Li$_6$Dy$_4$S$_9$ (No. 160) was studied in r2SCAN (remark: 4f moments left out), where its total magnetic moment per atom equals 0.00 μB per atom.
Rb2PtTe (Cmcm) was studied in r2SCAN, where its total magnetic moment per atom equals 0.00 μB per atom.
Within PBE, CsZnAlTe3 (C2221) is found to have a total magnetic moment per atom of 0.00 μB per atom.
Ru2TiSi (Fm-3m) was studied in r2SCAN+rVV10, where its total magnetic moment per atom equals 0.00 μB per atom.
Na$_2$Cu$_2$ZnTe$_3$ (No. 186) was studied in r2SCAN, where its total magnetic moment per atom equals 0.00 μB per atom.
La$_2$VReO$_6$ (No. 14) was studied in r2SCAN, where its total magnetic moment per atom equals 0.00 μB per atom.
Rh3P (Cmcm) was studied in r2SCAN, where its total magnetic moment per atom equals 0.00 μB per atom.
Within PBE, RhSn$_4$ (No. 166) is found to have a total magnetic moment per atom of 0.00 μB per atom.
Within PBE, TlLuSI$_2$ (No. 62) is found to have a total magnetic moment per atom of 0.00 μB per atom.
Ce3Co2Pd2P4 (Immm) was studied in r2SCAN, where its total magnetic moment per atom equals 0.12 μB per atom.
BiMnRuO$_6$ (No. 149) was studied in r2SCAN, where its total magnetic moment per atom equals 0.00 μB per atom.
Within PBE, TbB$_2$H$_2$ (No. 164) (remark: 4f moments left out) is found to have a total magnetic moment per atom of 0.00 μB per atom.
Within r2SCAN, Ca2(O2)3 (R-3c) (remark: the magnetic order is undecided) is found to have a total magnetic moment per atom of 0.12 μB per atom.
Within r2SCAN, Ba2SrWO6 (P21) is found to have a total magnetic moment per atom of 0.00 μB per atom.
CsBaTaTe4 (P21/m) was studied in PBE, where its total magnetic moment per atom equals 0.00 μB per atom.
As$_4$OS$_3$·H$_2$O (No. 1) was studied in r2SCAN+rVV10, where its total magnetic moment per atom equals 0.00 μB per atom.